With DFT-r2SCAN, we obtain for rhombohedral Co₂Sn₃Te₃(01-12) (R-3) (top layer Te, then Sn₃Te₂ and, on the other side, top layer 2 Sn, then 2 Te) an average surface energy of 0.88 J/m² and a mean direction-averaged surface stress (tensile positive) of -0.1 N/m.
Calculations on tetragonal Sr₂ZnN₂(001) (I4/mmm) (top layer Sr, then N, from the bulk band edges) with DFT-r2SCAN (remark: The ionisation energy lies outside the usual range, so it may be wrong) yield a VBM depth below vacuum of 1.66 eV.